{"compound": "Ba2La2Cu2Se3S3", "space_group": "No. 6", "system": "+3% equibiaxial strain in (001)", "method": "DFT-r2SCAN", "energy difference ΔE with respect to the unstrained lattice [meV atom⁻¹]": 14.13, "mean in-plane normal stress in the tension-positive convention [GPa]": 2.602}
{"compound": "ferroelectric LiTaO3", "space_group": "No. 161", "system": "+2% strain applied along the [1-100] axis", "method": "DFT-PBEsol", "energy difference ΔE with respect to the unstrained lattice [meV atom⁻¹]": 2.353, "uniaxial tensile stress (negative in compression) [GPa]": 3.929}